Task: estimate the HSE06 on r²SCAN+rVV10 geometries result for tantalum-doped 2H-MoS2 (P63/mmc) at a doping level of 5.8×10²⁰ atoms/cm³ (3.12% Mo-site substitution) (layered bulk, neutral dopants in a periodic supercell, undoped r2SCAN+rVV10 lattice parameters, without SOC) (remark: not checked against measurements).
Answer: band velocity relative to the undoped band's (corrected for the array's band folding, at the Fermi surface) 1.02, spectral weight kept by the unfolded band (at the Fermi surface) 83 %, share of the band on Ta (at the Fermi surface) 4.4 % and share of the band on the replaced atom before doping (at the Fermi surface) 2.1 %